First-principles data

formula, case, method, remark, transition-state energy (relative to the separated reactants) [eV], activation barrier (from the adsorbed state) [eV], "shift of the transition-state energy by the inhibitor (inhibited less uninhibited surface, each at its best site) [eV]", reaction energy (from the separated reactants to the adsorbed products) [eV], reaction energy (from the separated reactants to the separated products) [eV]
amorphous SiO2 with 4.1 OH per nm², "reaction O-H* + HfCp(NMe2)3 → O-Hf(C5H5)(NMe2)2* + HNMe2 (HfCp(NMe2)3 = (cyclopentadienyl)tris(dimethylamido)hafnium) at a full inhibitor layer of 2,2,6,6-tetramethyl-3,5-heptanedione (enol) (bound by Hthd + OH* → C11H19O2* + H2O; 1.4 per nm²), 1.45 nm² cell", r2SCAN+rVV10, not checked against measurements; one patch of a glass that a learned potential made; the reference layer relaxed to a lower form; the slab has a lower form, 0.40, 1.28, 1.99, 0.10, -0.23